When Cs<sub>2</sub>Th<sub>2</sub>O<sub>5</sub> (space group C2/m) is calculated with r2SCAN+rVV10, the net magnetic moment is 0.00 μB/atom.

When Rb2NaAuO2 (space group I4/mmm) is calculated with DFT (r2SCAN), the net magnetic moment is 0.00 μB/atom.

When CsAuO2 (space group Cmcm) is calculated with r2SCANh, the theoretical least direct gap is 3.26 eV, the density is 6.13 g/cm³ and the energy above competing phases is -123 meV/atom.

We ran DFT (r2SCAN) on Rb<sub>3</sub>Lu<sub>2</sub>CrO<sub>6</sub> (space group C2/m) and found that its volume is 15.1 Å³/atom.